| Compound | Space group | Functional | Fermi-level density of states [per eV per atom] |
|---|---|---|---|
| Ti2CoNi | P4/mmm, No. 123 | r²SCAN | 0.81 |
| Ta2NiPd9 | P4/mmm, No. 123 | r²SCAN | 0.32 |
| Au5In2Ge2 | C2/m, No. 12 | r²SCAN | 0.34 |
| Sr2PdCu4Ge3 | P-4m2, No. 115 | r²SCAN | 0.39 |
| Mg2NiRh | P4/mmm, No. 123 | r²SCAN | 0.38 |
| SrZnIn2 | Cmcm | r²SCAN | 0.32 |
| Ag2In4Sn | Cm | r²SCAN | 0.41 |
| Sr2Ag5Zn4 | Fmmm | r²SCAN | 0.36 |
| MnNiP | P21/m, No. 11 | r²SCAN | 0.38 |
| Ta2NbFe8Al | P3m1, No. 156 | r²SCAN | 0.67 |
| CaCu2ZnSi | Imm2, No. 44 | r²SCAN | 0.37 |
| NdNi4Cd | F-43m, No. 216 | r²SCAN | 0.46 |
| Fe2Ni9Sb | P4/mmm, No. 123 | r²SCAN | 0.55 |
| Rh2SiSb | Pmn21, No. 31 | r²SCAN | 0.21 |
| FrMn5Se8 | C2/m, No. 12 | r²SCAN | 0.50 |
| GdRhIn | P-62m, No. 189 | r²SCAN | 0.61 |